{"formula": "Ag2Te2Se", "sg": "C2/m", "case": "(001) surface, 17.1 Å film", "xc": "TASK", "electron work function [eV]": 5.39}
{"formula": "MoBiF6", "sg": "R-3", "xc": "GGA-PBEsol", "VRH shear modulus G [GPa]": 12.12, "modulus of elasticity (Hill average) [GPa]": 25.02, "elastic tensor component C11 [GPa]": 21.66, "elastic tensor component C12 [GPa]": -7.87, "elastic tensor component C13 [GPa]": 11.44, "elastic tensor component C33 [GPa]": 34.85}
{"formula": "In₇N₃P₃As", "sg": "Cm, #8", "xc": "r²SCAN", "a [Å]": 12.99, "b-axis length [Å]": 3.913, "c [Å]": 11.70}
{"formula": "RbYTl₂I₆", "sg": "R3, #146", "xc": "HSE", "atomic volume [Å^3/atom]": 49.9}
{"formula": "In5AlAs2Sb4", "sg": "P1", "case": "P substituting for Sb (site 2 of 4), 1 in 12", "xc": "GGA-PBEsol", "calculated energy separation between the highest filled and lowest empty states [eV]": 0.000}
{"formula": "Rb₅H₃Cl₂ (100) surface", "sg": "C2/m, #12", "case": "6.2-Å-thick slab", "xc": "HSE", "separation of the film's two opposite outermost atomic planes [Å]": 4.415, "minimum interatomic distance [Å]": 2.520}
{"formula": "PdTl2F6", "sg": "P-3m1", "case": "(10-11) surface, 10.4 Å film", "xc": "LDA", "calculated E_g [eV]": 1.28}
{"formula": "NiAgCu₂Al₆ (010) surface", "sg": "Cm, #8", "case": "8.2-Å-thick slab", "xc": "optPBE-vdW", "remark": "doubtful: it includes the strain energy of another functional's geometry", "surface formation energy [J m⁻²]": 1.05}
{"formula": "Y₃GeTe₂", "sg": "P3̄m1, #164", "xc": "SCAN+rVV10", "calculated E_g [eV]": 0.00}
{"formula": "Sc₃Hf₅N₈", "sg": "R3̄m, #166", "case": "neutral N monovacancy (next to 4 Hf and 2 Sc), 32-atom simulation cell", "xc": "HISS", "average DOS within approximately ±0.4 eV of the Fermi level [states/eV per atom]": 0.186}
{"formula": "Zr₃Se₂Te₄", "sg": "P3̄m1, #164", "case": "neutral Zr monovacancy (next to 6 Te), 36 atoms per supercell, pure elements as reference", "xc": "HSE06+D3(BJ)", "remark": "doubtful: it includes the strain energy of another functional's geometry", "ΔE_f [eV]": 6.15}
{"formula": "PtNi₁₂Sb₃", "sg": "P4/mmm, #123", "case": "Zn substitutional on Ni (site 5 of 5), 8.33% Zn doping", "xc": "HSE12s+SOC", "average DOS within approximately ±0.4 eV of the Fermi level [states/eV per atom]": 0.469}